Computed values

MgV4Os5 (P4/mmm) by DFT-r2SCAN => root-mean-square Fermi velocity 3.36 10⁵ m/s, plasma frequency along a 4.62 eV, plasma frequency along b 4.62 eV, plasma frequency along c 0.77 eV
monoclinic Nb$_{5}$SnSe$_{8}$ (#12) by DFT-r2SCAN => root-mean-square Fermi velocity 2.63 10⁵ m/s, plasma frequency along a 1.14 eV, plasma frequency along b 2.53 eV, plasma frequency along c 1.15 eV